Computed values

Q: What does LAK on r2SCAN geometries give for a Zn atom (bonded to 4 O; 2.15 Å from the defect) at an O vacancy with one H 3.1 Å away (charge -1; as H on metal; the missing O was bonded to 1 Ga and 2 Zn; the metals nearest to the vacant site are Zn at 1.6 Å, Ga at 1.6 Å, Zn at 2.2 Å, Zn at 2.6 Å and In at 3.3 Å) in amorphous mixed oxide of indium, gallium and zinc in the atomic proportions 2:1:1 (remark: such values missed their lab check; a learned potential made the glass; the structure isn't a minimum in HSE06; it may ionize in a larger cell; metals trap two of the electrons, and in HSE06 such forms are almost never as stable as charge +1)?
A: The quadrupole coupling C_Q of ⁶⁷Zn is -27.8 MHz.

Task: estimate the LAK on r2SCAN geometries result for a Zn atom (bonded to 4 O at 1.91 to 2.01 Å) in amorphous mixed oxide of indium, gallium and zinc in the atomic proportions 1:3:6 (pristine, quenched model 8) (remark: such values missed their lab check; a learned potential made the glass; the sign means little, as η is near 1).
Answer: quadrupole coupling C_Q of ⁶⁷Zn -21.5 MHz

Q: What does r2SCAN meta-GGA give for a Zn atom (bonded to 4 O; 3.38 Å from the defect) at an O vacancy (charge +2; the missing O was bonded to 1 Ga and 3 Zn; nearest metals Zn at 2.3 Å, Zn at 2.4 Å, Zn at 2.6 Å, Ga at 3.0 Å and Zn at 3.4 Å) in amorphous In-Ga-Zn oxide (In:Ga:Zn = 2:1:3) (remark: such values missed their lab check; a learned potential made the glass)?
A: The quadrupole coupling C_Q of ⁶⁷Zn is 13.8 MHz and the field-gradient asymmetry η is 0.88.

Q: What does r2SCAN meta-GGA give for a Zn atom (neighbours O at 1.87, 1.93 and 1.96 Å; nearest metal Zn at 2.72 Å; 2.69 Å from the defect) at an O vacancy (charge +2; the missing O was bonded to 4 Zn; nearest metals Zn at 2.1 Å, Zn at 2.6 Å, Zn at 2.7 Å, Zn at 2.8 Å and Zn at 3.4 Å) in amorphous ternary oxide containing gallium and zinc in a mole ratio of 1 to 5 (remark: such values missed their lab check; a learned potential made the glass)?
A: The quadrupole coupling C_Q of ⁶⁷Zn is 49.6 MHz and the field-gradient asymmetry η is 0.53.